the RPA on a second structure type (on r2SCAN's orbitals) run on CuGeTe2 (I-42d), type: NaFeO2 finished: relative energy of the α-NaFeO2 structure type in the random-phase approximation = -63 meV atom⁻¹, absolute value of the energy difference ΔE with respect to the α-NaFeO2 structure type in the random-phase approximation = 63 meV atom⁻¹